| Crystal | System | Theory | Remark | Result |
|---|---|---|---|---|
| the reaction BC* → B* + C* on Al/Ir-terminated IrAl(110) | - | optB88-vdW//rev-vdW-DF2 | not checked against measurements | energy change of the surface reaction, each species adsorbed on its own 0.29 eV |
| single copper adatom on Ta(110) whose surface layer is a quarter Ir | - | transition-state theory on PBEsol with r2SCAN+rVV10's prefactor | not checked against measurements; the added element's arrangement is assumed | Γ_hop per path in the easiest direction at 25 °C 1900 s⁻¹; Γ_hop per path in the easiest direction at 100 °C 120000 s⁻¹; Γ_hop per path in the easiest direction at 250 °C 1.4e+07 s⁻¹; Γ_hop per path in the easiest direction at 400 °C 2e+08 s⁻¹ |
| low-density non-crystalline InGaZnO4 (mass density 4.75 g/cm³) | O atom (bonded to 1 In, 2 Ga and 1 Zn; 2.88 Å from the defect) at an O vacancy holding one H (charge +1; as H on metal; the missing O was bonded to 2 Ga and 1 Zn; nearest metals Zn at 2.0 Å, Ga at 2.5 Å, Ga at 3.3 Å, In at 3.6 Å and In at 3.7 Å) | LAK on r2SCAN geometries | such values missed their lab check; a learned potential made the glass; includes a lasting rearrangement of the glass | electric quadrupole coupling constant C_Q of the O-17 nucleus 1.09 MHz |
| D513 Cu2Al3(11-20) roughened by 0.5 monolayer of its own atoms on random lattice sites | averaged over 2 configurations, surface cell area 142 Å² | DFT-r2SCAN | not checked against measurements; a wider cell would probably scatter more | k∥-conserving fraction of electron reflection 0.47; interband share of electron reflection 0.30 |